First-principles data

According to DFT (r2SCAN), Pd6Ge2Si (space group P-6) (-1.2% biaxial strain in the (0001) plane) has a density of electronic states g(E) within roughly 0.2 eV on either side of the Fermi level of 0.206 states/eV per atom, an E_strain of 1.570 meV per atom and a direction-averaged in-plane stress σip (positive for tension) of -1.563 GPa.
According to DFT (r2SCAN), orthorhombic Cl2 O1 Sr2 (space group Cmmm, orthorhombic) has an electron effective mass m* of 0.62 m₀.
At the GFN1-xTB (tight binding) level, trigonal ordered Si0.5Ge0.5 (space group P3m1, trigonal) ((0001) in-plane biaxial strain of +3%) shows a mean atomic volume of 24.1 A^3/atom.
According to CHGNet 0.3.0 (machine-learned potential), HfZr2GeO8 (space group Amm2) has a mean atomic volume of 11.5 A^3/atom.
At the DFT-PBEsol level, orthorhombic C1 Mo1 Sn1 Zr1 (space group Pmm2, orthorhombic) shows a ρ of 7.085 g/cc, an average nearest-neighbor distance of 2.244 Å, a length of lattice vector a of 3.095 Å, a unit-cell parameter b of 3.118 Å, a c-axis length of 7.720 Å and an average distance from the Zr site to its 4 nearest neighbors of 2.905 Å.
At the DFT (r2SCAN) level, cubic K1 Nb1 O6 Sr1 Zr1 (space group F-43m, cubic) shows a formation energy from the elements of -3.24 eV atom⁻¹.
At the PET-MAD-S 1.6 (machine-learned potential) level, orthorhombic TiPtSi2 (titanium platinum silicide) (space group Pmn21, orthorhombic) shows a formation energy from the elements of -0.59 eV atom⁻¹.
At the DFT-PBEsol level, YAl2N3 (space group P21/m) shows a modulus of rigidity (Hill average) of 112.0 GPa, an aggregate Young's modulus Y (VRH) of 269.1 GPa, a Hill-averaged Poisson ratio of 0.201, a longitudinal sound velocity vl (polycrystalline) of 7.880 km s⁻¹ and a shear sound speed (polycrystalline) of 4.819 km s⁻¹.
According to SevenNet-l3i5 (machine-learned potential), tetragonal indium(II) telluride (InTe) (space group I4/mcm, tetragonal) (remark: without LO-TO splitting) has a highest optical phonon frequency at Γ of 163 cm-1.
According to DFT (r2SCAN), trigonal Cd1 S1 Se2 Zn2 (space group P3m1, trigonal) (at 1 gigapascals) has a relative permittivity εr (electronic contribution, averaged over directions) of 6.090.
At the DFT-PBEsol level, a 2D sheet of Cl2 Fe1 Ga1 O2 shows a formation energy from the elements of -1.32 eV atom⁻¹.
At the DFT-PBEsol level, MgCdTe2 (space group P3m1) (at 8 GPa) (remark: without LO-TO splitting) shows a highest optical phonon frequency at Γ of 308 cm-1.
At the DFT (LDA) level, orthorhombic ordered RbCl0.75Br0.25 (space group Pmmm, orthorhombic) shows a mean atomic volume of 28.3 A^3/atom.
At the DFT (LDA) level, tetragonal Pb2Zr2Ni3O8 (lead zirconium nickel oxide) (space group I4/mmm, tetragonal) shows a net magnetization of 0.00 Bohr magnetons per atom.
According to HSE06@PBE, a 2D sheet of germanium monoselenide (GeSe) (biaxially strained in plane by +1.6%) has an E_vac − E_CBM of 3.27 eV.
According to DFT-PBEsol, tetragonal Pb2AlNbO6 (lead aluminum niobium oxide) (space group P4/mmm, tetragonal) has a directionally averaged hole effective mass (harmonic mean) of 0.465 m₀.